formula  space group  system  method  mean outward shift of the defect site's first shell of neighbours [Å]  largest shift of a host atom [Å]
O2 Pb1 Sn1  P4/nmm  neutral tin-on-lead antisite, 32-atom cell  PBE+D3(BJ)  -0.060  0.060
In2Ga3N5  C2  neutral N vacancy (site 2 of 3), 30-atom cell  PBEsol  -0.038  0.217
C3 Ge2 Si3 Sn2  Cm  neutral vacancy on the germanium sublattice (3-fold site), 30-atom cell  PBEsol  -0.590  0.601
Sb2 Se3  Pnma  neutral selenium-on-antimony antisite (5-fold site), 40-atom cell  PBE+D3(BJ)  0.062  0.190
C1 Hf2 N1  R-3m  neutral vacancy on the nitrogen sublattice, 28-atom cell  PBEsol  0.057  0.060
Hf1 O4 Ti1  P21/m  neutral titanium-on-hafnium antisite, 24-atom cell  PBEsol  -0.092  0.157
S1 Se1 Sn1  Imma  neutral vacancy on the sulfur sublattice, 24-atom cell  r2SCAN  0.099  0.439
Cl1 N1 Na1 Sc1  R3m  neutral vacancy on the nitrogen sublattice, 52-atom cell  PBEsol  0.132  0.133
S1 Se3 Ta2  P3m1  neutral vacancy on the sulfur sublattice, 24-atom cell  PBE+D3(BJ)  -0.070  0.104
O4 Si1 Sn1  Cmmm  neutral vacancy on the oxygen sublattice (4-fold site), under +1.5% of biaxial strain in the (010) plane ({110} on the underlying tetragonal axes), 24-atom cell  PBEsol  -0.212  0.775
Hf1 S1 Se3 Zr1  P3m1  neutral vacancy on the sulfur sublattice, under +0.75% of biaxial strain in the (0001) plane, 24-atom cell  PBE+D3(BJ)  0.081  0.086
zinc-blende AlP  -  neutral vacancy on the aluminum sublattice, 32-atom cell  PBE  -0.030  0.030